First-principles data

rev-vdW-DF2 gives the reaction Ti(N(CH3)2)2Cl2* → Ti(N(CH3)2)Cl2* + N(CH3)2* on Al-terminated Al3Ti(110) precovered with 17.9 Ti per nm² (cell cross-section 1.4 nm^2) (remark: the surface itself rearranges; the program warned about an electronic state) a d(Ti–N) at the transition state for the bond being cleaved of 2.78 Å, an imaginary frequency of the transition state (magnitude, rigid slab) of 48 cm-1 and a ZPE(TS) − ZPE(reactant state) of -0.02 eV.